DFT results

monoclinic HfO2 (P21/c), La on Hf's site next to W on Hf's site, charge 0, spin 1/2, about C1 symmetry, nucleus: O with 1 W at 2.08 Å and 3 Hf at 2.18 to 2.29 Å, 2.08 Å from the atom with the most spin
functional: r²SCAN on HSE06 geometries
quadrupole coupling eQVzz/h of ¹⁷O: -2.24 MHz
net spin on the atom (in its Voronoi cell): 0.032 electrons

monoclinic zirconium(IV) oxide (P2_1/c), Ru substitutional on Zr (Ru_Zr), charge -3, spin 1/2, about C1 symmetry, nucleus: O with 1 Ru at 2.06 Å and 3 Zr at 2.10 to 2.22 Å, 2.06 Å from the atom with the most spin
functional: r²SCAN on HSE06 geometries
remark: this charge is never the stable one
quadrupole coupling eQVzz/h of ¹⁷O: -2.54 MHz
net spin on the atom (in its Voronoi cell): 0.042 electrons

alpha-aluminum(III) oxide (R-3c), Cu-Zn pair (Cu_i–Zn_Al), charge +1, spin 1/2, about C1 symmetry, nucleus: O with 3 Al at 1.86 to 2.07 Å, 1 Cu at 1.95 Å and 1 Zn at 2.13 Å, 1.95 Å from the atom with the most spin
functional: DD-PBE0 on HSE06 geometries
remark: the sign means little, as η is near 1
quadrupole coupling eQVzz/h of ¹⁷O: 2.09 MHz

alpha-quartz silicon(IV) oxide, Cu-S pair (Cu_i–S_O), charge 0, spin 1/2, about C1 symmetry, nucleus: O with 2 Si at 1.64 Å and 1 Cu at 2.15 Å, 2.15 Å from the atom with the most spin
functional: r²SCAN on HSE06 geometries
remark: this charge is never the stable one
quadrupole coupling eQVzz/h of ¹⁷O: -4.58 MHz
net spin on the atom (in its Voronoi cell): 0.016 electrons